First-principles data

## tetragonal ordered Ge0.8Si0.2 in #141, Ge_Si (q = 0), 50-atom supercell
r²SCAN results
mean radial shift ⟨Δr⟩ of the defect's first neighbours (negative if inward): 0.041 Å
largest host-atom relaxation distance: 0.041 Å

## tetragonal Co6AlSi in #123, V_Si (q = 0), 32-atom supercell
PBEsol results
mean radial shift ⟨Δr⟩ of the defect's first neighbours (negative if inward): -0.054 Å
largest host-atom relaxation distance: 0.079 Å

## cubic Ba2ScPbO6 in #225, V_Sc (q = 0), 40-atom supercell
r²SCAN results
mean radial shift ⟨Δr⟩ of the defect's first neighbours (negative if inward): 0.096 Å
largest host-atom relaxation distance: 0.163 Å

## monoclinic ordered Sn0.5Ge0.5 in #8, V_Sn (q = 0) (next to 3 Ge and 1 Sn), 36-atom supercell
r²SCAN results
remark: doubtful: a label or description may not fit the structure that was computed
mean radial shift ⟨Δr⟩ of the defect's first neighbours (negative if inward): -0.670 Å
largest host-atom relaxation distance: 2.401 Å

## tetragonal BaMg6Ag2 in #123, Mg_Ag (q = 0), 36-atom supercell
r²SCAN results
mean radial shift ⟨Δr⟩ of the defect's first neighbours (negative if inward): 0.068 Å
largest host-atom relaxation distance: 0.098 Å

## hexagonal Y2NiGe3 in #191, V_Ni (q = 0), 24-atom supercell
r²SCAN results
mean radial shift ⟨Δr⟩ of the defect's first neighbours (negative if inward): -0.211 Å
largest host-atom relaxation distance: 0.211 Å

## tetragonal BeGaAlSe4 in #82, V_Al (q = 0), 56-atom supercell
HSE06 results
mean radial shift ⟨Δr⟩ of the defect's first neighbours (negative if inward): -0.065 Å
largest host-atom relaxation distance: 0.066 Å

## orthorhombic ordered Sc3.5Ga1.5N in #65, V_N (q = 0), 24-atom supercell
r²SCAN results
mean radial shift ⟨Δr⟩ of the defect's first neighbours (negative if inward): 0.037 Å
largest host-atom relaxation distance: 0.093 Å

## tetragonal ZrMnRh2 in #123, V_Rh (q = 0), 32-atom supercell
PBEsol results
remark: not the ground state
mean radial shift ⟨Δr⟩ of the defect's first neighbours (negative if inward): -0.027 Å
largest host-atom relaxation distance: 0.075 Å

## hexagonal ordered Hf2CSi0.5Ge0.5 in #187, V_Si (q = 0), 32-atom supercell
r²SCAN results
mean radial shift ⟨Δr⟩ of the defect's first neighbours (negative if inward): -0.021 Å
largest host-atom relaxation distance: 0.112 Å

## hexagonal YNi2Ga in #194, Ni_Y (q = 0), 32-atom supercell
r²SCAN results
mean radial shift ⟨Δr⟩ of the defect's first neighbours (negative if inward): -0.092 Å
largest host-atom relaxation distance: 0.311 Å

## tetragonal Ag9Al2Sn in #123, V_Ag (q = 0) (site 2 of 4), 24-atom supercell
r²SCAN results
mean radial shift ⟨Δr⟩ of the defect's first neighbours (negative if inward): -0.058 Å
largest host-atom relaxation distance: 0.132 Å

## rhombohedral Sc8C3NS3 in #166, C_S (q = 0), 30-atom supercell
r²SCAN results
mean radial shift ⟨Δr⟩ of the defect's first neighbours (negative if inward): -0.203 Å
largest host-atom relaxation distance: 0.223 Å

## Mo3VS6Se2 in Pm, neutral Se vacancy (next to 1 Mo and 2 V), 24-atom cell
r²SCAN+D3(BJ) results
mean radial shift ⟨Δr⟩ of the defect's first neighbours (negative if inward): 0.093 Å
largest host-atom relaxation distance: 0.391 Å

## rhombohedral Ti6NbMoC4 in #160, V_C (q = 0) (next to 1 Mo, 1 Nb and 4 Ti), 24-atom supercell
r²SCAN results
mean radial shift ⟨Δr⟩ of the defect's first neighbours (negative if inward): 0.018 Å
largest host-atom relaxation distance: 0.136 Å

## tetragonal Mg2ZrPt9 in #123, V_Mg (q = 0), 24-atom supercell
r²SCAN results
mean radial shift ⟨Δr⟩ of the defect's first neighbours (negative if inward): -0.038 Å
largest host-atom relaxation distance: 0.076 Å

## hexagonal Hf2CSb in #194, V_Hf (q = 0), 32-atom supercell
r²SCAN results
mean radial shift ⟨Δr⟩ of the defect's first neighbours (negative if inward): 0.123 Å
largest host-atom relaxation distance: 0.123 Å

## ZrRuIrAl in F-43m, neutral Zr vacancy, 32-atom cell
r²SCAN results
mean radial shift ⟨Δr⟩ of the defect's first neighbours (negative if inward): -0.059 Å
largest host-atom relaxation distance: 0.098 Å

## rhombohedral ordered Sc0.4In0.2Ga0.4N in #166, V_Sc (q = 0), 40-atom supercell
r²SCAN results
mean radial shift ⟨Δr⟩ of the defect's first neighbours (negative if inward): 0.110 Å
largest host-atom relaxation distance: 0.122 Å

## RbLi2F3 in I4/mmm, neutral F vacancy (4-fold site), 30-atom cell
r²SCAN results
mean radial shift ⟨Δr⟩ of the defect's first neighbours (negative if inward): 0.094 Å
largest host-atom relaxation distance: 0.094 Å

## cubic TiNbMo2 in #225, Mo_Nb (q = 0), 32-atom supercell
r²SCAN results
mean radial shift ⟨Δr⟩ of the defect's first neighbours (negative if inward): -0.035 Å
largest host-atom relaxation distance: 0.035 Å

## hexagonal TiNiSi in #189, V_Si (q = 0) (next to 6 Ni and 3 Ti), 27-atom supercell
r²SCAN results
mean radial shift ⟨Δr⟩ of the defect's first neighbours (negative if inward): -0.108 Å
largest host-atom relaxation distance: 0.430 Å

## tetragonal Sc5RuNi2 in #140, V_Ni (q = 0), 32-atom supercell
r²SCAN results
mean radial shift ⟨Δr⟩ of the defect's first neighbours (negative if inward): -0.142 Å
largest host-atom relaxation distance: 1.082 Å

## tetragonal W2Ir9Pt in #123, W_Ir (q = 0) (site 3 of 4), 48-atom supercell
r²SCAN results
mean radial shift ⟨Δr⟩ of the defect's first neighbours (negative if inward): 0.003 Å
largest host-atom relaxation distance: 0.031 Å